DFT results

Sb4AsPTeS3 (space group Cm)
functional: DFT-LDA
remark: doubtful: it includes the strain energy of another functional's geometry
formation energy referenced to the Cm phases of Sb4As2TeS3 and Sb4P2TeS3: 7.073 meV/atom